HInO₂ (Pmn2₁), point defect Hᵢ×, 32-atom host supercell / r2SCAN / largest shift of a host atom 0.461 Å
ordered In₀.₅Ga₀.₅P (P3m1) / HSE06@PBE / calculated band gap 1.21 eV [experiment: In0.5Ga0.5P (phase not stated): band gap = 1.83 eV (p-type layer in tandem cell)]